Calculated properties

a free-standing (100) film of 6 cation layers cut from non-polar orthorhombic (Pbcn) Hf0.5Zr0.5O2, indexed on a 4.9 × 5.7 × 5.2 Å cell, Hf and Zr in alternate planes, with 1 × (O replaced by 2 F) on each face per 30 Å² cell | HSE06 on r2SCAN+rVV10 geometries (remark: not checked against measurements; the bare film is only metastable) | energy change from the bare film (per O replaced by 2 F, taking up HF and giving off H2O, negative if favorable): -2.728 eV | change in ionisation energy from the bare film (from the bulk band edge, mean of both faces): 0.80 eV
isolated slab with 2 metal-atom layers built from bulk P21/c ZrO<sub>2</sub> in the (001) orientation, 27 Å² surface cell, 2 H<sub>2</sub>O added to each of the top and bottom faces | r2SCAN+rVV10 (remark: this method missed its lab check; the bare film is only metastable) | energy change from the bare film (per H2O taken up, negative if favorable): -1.746 eV